Calculated properties

## amorphous InGaZnO4 of low density (5.53 g/cm³), O atom (bonded to 1 In, 1 Ga and 2 Zn; to 1 In, 1 Ga and 1 Zn without the defect; 3.41 Å from the defect) at interstitial H (charge +1; as a hydroxyl; nearest metals Ga at 2.3 Å, Zn at 2.6 Å, Zn at 2.9 Å, Zn at 3.6 Å and Zn at 3.6 Å)
r²SCAN results
remark: not checked against measurements; a learned potential made the glass; includes a lasting rearrangement of the glass; without the cell's charged background, about 0.2 eV higher per unit of positive charge; with the core hole its sign may differ
initial-state contribution to the O 1s binding energy shift from the average over O atoms in the defect-free film: 0.47 eV
initial-state O 1s core-level binding energy shift relative to the same atom in the defect-free structure: 0.59 eV